According to r2SCAN+rVV10, the PtCoO2 (0001) [R-3m]/Sc2Si2O7 (110) [C2/m] interface has a closest atomic contact across the interface of 2.03 Å and an interface dipole potential of 0.360 eV.
At the r2SCAN+rVV10 level, I-42m V3S(110) on I-42d ZnSiAs2(110) shows a closest atomic contact across the interface of 2.46 Å and an interface dipole potential of -0.736 eV.
According to r2SCAN+rVV10, the Tl (0001) [P6_3/mmc]/In5Cl9 (01-12) [R-3c] interface, lattice match 2 has a closest atomic contact across the interface of 3.25 Å and an interface dipole potential of -0.794 eV.
According to r2SCAN+rVV10, the Ca (110) [Fm-3m]/RuSb2 (110) [Pnnm] interface has a closest atomic contact across the interface of 2.74 Å and an interface dipole potential of -1.56 eV.
At the r2SCAN+rVV10 level, the IrO2 (100) [P4_2/mnm]/BaTiO3 (010) [Amm2] interface, lattice match 3 shows a closest atomic contact across the interface of 1.95 Å and an interface dipole potential of 1.77 eV.
According to r2SCAN+rVV10, the YB2 (11-20) [P6/mmm]/Ta2O5 (110) [C2/c] interface has a closest atomic contact across the interface of 1.50 Å and an interface dipole potential of -0.626 eV.
According to r2SCAN+rVV10, the Pd3Sn (100) [Pm-3m]/YCuS2 (100) [Pnma] interface has a closest atomic contact across the interface of 2.33 Å and an interface dipole potential of 0.400 eV.
At the r2SCAN+rVV10 level, the TaS2 (0001) [P6_3/mmc]/Bi2Se3 (0001) [R-3m] interface shows a closest atomic contact across the interface of 3.24 Å and an interface dipole potential of 0.330 eV.